DFT results

Within G₀W₀@r2SCAN (with r2SCAN's spin-orbit coupling added), Ca3LaHfTa3O14 (space group R-3m) is found to have a calculated least direct gap by G0W0 with spin-orbit coupling of 4.88 eV and a calculated excess of the least direct gap over the band gap by G0W0 with spin-orbit coupling of 0.00 eV.
B2P2O7F2 (space group P1) was studied in G₀W₀@r2SCAN, where its calculated least direct gap by G0W0 with spin-orbit coupling equals 11.21 eV and its calculated excess of the least direct gap over the band gap by G0W0 with spin-orbit coupling equals 0.09 eV.
Within G₀W₀@r2SCAN (with r2SCAN's spin-orbit coupling added), CaGaB2O5(OH) (space group Pna2_1) is found to have a calculated least direct gap by G0W0 with spin-orbit coupling of 7.51 eV and a calculated excess of the least direct gap over the band gap by G0W0 with spin-orbit coupling of 0.04 eV.
Within G₀W₀@r2SCAN (with r2SCAN's spin-orbit coupling added), AlGe2AsO8 (space group Immm) is found to have a calculated least direct gap by G0W0 with spin-orbit coupling of 4.02 eV and a calculated excess of the least direct gap over the band gap by G0W0 with spin-orbit coupling of 0.00 eV.
Within G₀W₀@r2SCAN (with r2SCAN's spin-orbit coupling added), ZnBeVBO6 (space group C2) is found to have a calculated least direct gap by G0W0 with spin-orbit coupling of 4.87 eV and a calculated excess of the least direct gap over the band gap by G0W0 with spin-orbit coupling of 0.21 eV.
AlBO3 (space group P-62c) was studied in G₀W₀@r2SCAN, where its calculated least direct gap by G0W0 with spin-orbit coupling equals 9.89 eV and its calculated excess of the least direct gap over the band gap by G0W0 with spin-orbit coupling equals 0.27 eV.
HgCd2BeTe4 (space group Pmn21) was studied in G₀W₀@r2SCAN (with r2SCAN's spin-orbit coupling added), where its calculated least direct gap by G0W0 with spin-orbit coupling equals 1.59 eV and its calculated excess of the least direct gap over the band gap by G0W0 with spin-orbit coupling equals 0.00 eV.
Zr3GeO8 (space group I-42m) was studied in G₀W₀@r2SCAN (with r2SCAN's spin-orbit coupling added), where its calculated least direct gap by G0W0 with spin-orbit coupling equals 6.34 eV and its calculated excess of the least direct gap over the band gap by G0W0 with spin-orbit coupling equals 0.19 eV.
MoTeSe (space group P6_3mc) was studied in G₀W₀@r2SCAN (with r2SCAN's spin-orbit coupling added), where its calculated least direct gap by G0W0 with spin-orbit coupling equals 1.46 eV and its calculated excess of the least direct gap over the band gap by G0W0 with spin-orbit coupling equals 0.44 eV.
Within G₀W₀@r2SCAN (with r2SCAN's spin-orbit coupling added), BiCl3 (space group R-3c) is found to have a calculated least direct gap by G0W0 with spin-orbit coupling of 2.65 eV and a calculated excess of the least direct gap over the band gap by G0W0 with spin-orbit coupling of 0.00 eV.
Within G₀W₀@r2SCAN (with r2SCAN's spin-orbit coupling added), Si2As2O7 (space group P3) is found to have a calculated least direct gap by G0W0 with spin-orbit coupling of 7.82 eV and a calculated excess of the least direct gap over the band gap by G0W0 with spin-orbit coupling of 0.05 eV.
Within G₀W₀@r2SCAN (with r2SCAN's spin-orbit coupling added), Ca3Sc2Ge3O12 (space group Ia-3d) is found to have a calculated least direct gap by G0W0 with spin-orbit coupling of 6.49 eV and a calculated excess of the least direct gap over the band gap by G0W0 with spin-orbit coupling of 0.03 eV.
Within G₀W₀@r2SCAN (with r2SCAN's spin-orbit coupling added), HgIn2Te4 (space group P2_12_12_1) is found to have a calculated least direct gap by G0W0 with spin-orbit coupling of 1.08 eV and a calculated excess of the least direct gap over the band gap by G0W0 with spin-orbit coupling of 0.00 eV.
RbK3Hg4Sb4Te10Se2 (space group P1) was studied in G₀W₀@r2SCAN (with r2SCAN's spin-orbit coupling added), where its calculated least direct gap by G0W0 with spin-orbit coupling equals 1.90 eV and its calculated excess of the least direct gap over the band gap by G0W0 with spin-orbit coupling equals 0.05 eV.
Within G₀W₀@r2SCAN (with r2SCAN's spin-orbit coupling added), Sr2OI2 (space group Ibam) is found to have a calculated least direct gap by G0W0 with spin-orbit coupling of 5.07 eV and a calculated excess of the least direct gap over the band gap by G0W0 with spin-orbit coupling of 0.00 eV.
Within G₀W₀@r2SCAN (with r2SCAN's spin-orbit coupling added), Sr3PbSeS3 (space group Pm-3m) is found to have a calculated least direct gap by G0W0 with spin-orbit coupling of 1.36 eV and a calculated excess of the least direct gap over the band gap by G0W0 with spin-orbit coupling of 0.00 eV.
Within G₀W₀@r2SCAN (with r2SCAN's spin-orbit coupling added), LiW2O4Br5 (space group P-1) is found to have a calculated least direct gap by G0W0 with spin-orbit coupling of 2.19 eV and a calculated excess of the least direct gap over the band gap by G0W0 with spin-orbit coupling of 0.00 eV.
CaSi(BO3)2 (space group R-3) was studied in G₀W₀@r2SCAN, where its calculated least direct gap by G0W0 with spin-orbit coupling equals 9.53 eV and its calculated excess of the least direct gap over the band gap by G0W0 with spin-orbit coupling equals 0.09 eV.
Within G₀W₀@r2SCAN (with r2SCAN's spin-orbit coupling added), ordered Cd0.8Zn0.2S (space group I-4) is found to have a calculated least direct gap by G0W0 with spin-orbit coupling of 2.52 eV and a calculated excess of the least direct gap over the band gap by G0W0 with spin-orbit coupling of 0.00 eV.
Within G₀W₀@r2SCAN (with r2SCAN's spin-orbit coupling added), MgHgSeS (space group R3m) is found to have a calculated least direct gap by G0W0 with spin-orbit coupling of 1.39 eV and a calculated excess of the least direct gap over the band gap by G0W0 with spin-orbit coupling of 0.00 eV.
Within G₀W₀@r2SCAN (with r2SCAN's spin-orbit coupling added), SrO3 (space group Aea2) is found to have a calculated least direct gap by G0W0 with spin-orbit coupling of 5.84 eV and a calculated excess of the least direct gap over the band gap by G0W0 with spin-orbit coupling of 0.00 eV.
CdIn2SnP4 (space group I-4) was studied in G₀W₀@r2SCAN (with r2SCAN's spin-orbit coupling added), where its calculated least direct gap by G0W0 with spin-orbit coupling equals 1.16 eV and its calculated excess of the least direct gap over the band gap by G0W0 with spin-orbit coupling equals 0.00 eV.
GaSiSe3 (space group R-3) was studied in G₀W₀@r2SCAN (with r2SCAN's spin-orbit coupling added), where its calculated least direct gap by G0W0 with spin-orbit coupling equals 1.87 eV and its calculated excess of the least direct gap over the band gap by G0W0 with spin-orbit coupling equals 0.29 eV.
Within G₀W₀@r2SCAN (with r2SCAN's spin-orbit coupling added), B5As4P (space group I-4) is found to have a calculated least direct gap by G0W0 with spin-orbit coupling of 3.07 eV and a calculated excess of the least direct gap over the band gap by G0W0 with spin-orbit coupling of 1.08 eV.
Within G₀W₀@r2SCAN (with r2SCAN's spin-orbit coupling added), orthorhombic perovskite SrPbO3 is found to have a calculated least direct gap by G0W0 with spin-orbit coupling of 1.55 eV and a calculated excess of the least direct gap over the band gap by G0W0 with spin-orbit coupling of 0.00 eV.
Within G₀W₀@r2SCAN (with r2SCAN's spin-orbit coupling added), ZnAlSbTe (space group R3m) is found to have a calculated least direct gap by G0W0 with spin-orbit coupling of 2.06 eV and a calculated excess of the least direct gap over the band gap by G0W0 with spin-orbit coupling of 0.00 eV.
Tl2Sb2O(PO4)2 (space group Cm) was studied in G₀W₀@r2SCAN (with r2SCAN's spin-orbit coupling added), where its calculated least direct gap by G0W0 with spin-orbit coupling equals 5.12 eV and its calculated excess of the least direct gap over the band gap by G0W0 with spin-orbit coupling equals 0.03 eV.
Within G₀W₀@r2SCAN (with r2SCAN's spin-orbit coupling added), In2TeSe4 (space group I4/m) is found to have a calculated least direct gap by G0W0 with spin-orbit coupling of 2.43 eV and a calculated excess of the least direct gap over the band gap by G0W0 with spin-orbit coupling of 0.18 eV.
Within G₀W₀@r2SCAN (with r2SCAN's spin-orbit coupling added), Cs3Bi2NbV2O12 (space group Cc) is found to have a calculated least direct gap by G0W0 with spin-orbit coupling of 5.02 eV and a calculated excess of the least direct gap over the band gap by G0W0 with spin-orbit coupling of 0.02 eV.
Within G₀W₀@r2SCAN (with r2SCAN's spin-orbit coupling added), Ca3MgGe2Te2O14 (space group C2/m) is found to have a calculated least direct gap by G0W0 with spin-orbit coupling of 4.96 eV and a calculated excess of the least direct gap over the band gap by G0W0 with spin-orbit coupling of 0.30 eV.
Ba2BiNbO6 (space group R-3) was studied in G₀W₀@r2SCAN (with r2SCAN's spin-orbit coupling added), where its calculated least direct gap by G0W0 with spin-orbit coupling equals 3.13 eV and its calculated excess of the least direct gap over the band gap by G0W0 with spin-orbit coupling equals 0.04 eV.
LiBiI4 (space group P2/m) was studied in G₀W₀@r2SCAN (with r2SCAN's spin-orbit coupling added), where its calculated least direct gap by G0W0 with spin-orbit coupling equals 2.47 eV and its calculated excess of the least direct gap over the band gap by G0W0 with spin-orbit coupling equals 0.10 eV.